gaseous PCl2(NiPr2), name: dichloro(diisopropylamino)phosphine by G0W0@ωB97X-D3(BJ)//ωB97X-D3(BJ) → IE of occupied level 7, numbered from the top with degenerate levels merged 12.5 eV, IE of occupied level 8, numbered from the top with degenerate levels merged 12.8 eV, IE of occupied level 9, numbered from the top with degenerate levels merged 13.1 eV, IE of occupied level 10, numbered from the top with degenerate levels merged 13.5 eV, IE of occupied level 11, numbered from the top with degenerate levels merged 14.0 eV, IE of occupied level 12, numbered from the top with degenerate levels merged 14.2 eV
amorphous Ga-Zn-O with Ga:Zn = 1:2, Ga atom (bonded to 4 O; 3.79 Å from the defect) at an O vacancy (charge +2; the missing O was bonded to 1 Ga and 2 Zn; nearest metals Zn at 1.7 Å, Ga at 2.6 Å, Zn at 3.1 Å, Zn at 3.2 Å and Ga at 3.3 Å) by LAK on r²SCAN geometries (remark: such values missed their lab check; a learned potential made the glass) → gallium-71 quadrupolar coupling C_Q -9.1 MHz
reaction Ru(chd)(CO)3* → Ru(cyclo[CH2CHCHCHCHCH])(CO)3* + H* on Ru(10-15) precovered with 5.9 CO per nm², 1.69 nm² cell, chd: 1,3-cyclohexadiene by rev-vdW-DF2 (remark: this method missed its lab check on clean surfaces' barriers; the barrier may be far too high, as the path may not begin at the reactant's lowest pose; the clean surface was searched harder than the layer; it binds differently on the clean surface; the clean surface's cell may differ in width) → ETS(covered) − ETS(clean), both relative to the gas phase 1.00 eV
molybdenum phosphide (space group P-6m2), vacancy-mediated migration of Sc, on Mo's site, paired with a vacancy of Mo, rich limits set by the pure elements or spontaneous vacancies, ignoring other compounds by r²SCAN (remark: this method missed its lab check; a structure wasn't relaxed in its final electronic state; diffusion in real samples may be far faster) → diffusion activation energy at the equilibrium vacancy concentration under Mo-rich conditions 6.18 eV, diffusion activation energy at the equilibrium vacancy concentration under P-rich conditions 4.77 eV
gaseous Si(CH3)3(OCH(CH3)2) by ωB97X-D3(BJ) → net dipole moment 1.06 D
adsorbed Rh(hfac)(CO)2 on the Rh(100) slab, hfac: hexafluoroacetylacetonate by detailed balance with unit sticking on rev-vdW-DF2 (remark: this method missed its lab check on binding energies) → log10 of the desorption rate constant in s⁻¹ at 200 °C -26.0, log10 of the desorption rate constant in s⁻¹ at 300 °C -18.0, log10 of the desorption rate constant in s⁻¹ at 400 °C -12.5
IGZO (space group P2/m), O_i-O_i, with its cations ordered, net spin 0 μB at charge 0 and 1 μB at charge -1, in a metastable form at charge 0 by HISS (remark: it has rearranged away from the named sites; one charge is never the lowest (negative U); the pair isn't bound at some charges; this method missed its lab check) → transition level ε(0/-) measured from the VBM 2.96 eV, transition level ε(0/-) measured down from the CBM 1.08 eV
amorphous In-Zn oxide (In:Zn = 1:5), O atom (bonded to 1 In and 3 Zn; 3.07 Å from the defect) at an O vacancy holding one H (charge +1; as H on metal; the missing O was bonded to 4 Zn; nearest metals Zn at 1.9 Å, Zn at 2.0 Å, Zn at 2.2 Å, Zn at 2.3 Å and Zn at 2.7 Å) by LAK on r²SCAN geometries (remark: such values missed their lab check; a learned potential made the glass) → ¹⁷O quadrupole coupling C_Q (eQV_zz/h) 1.07 MHz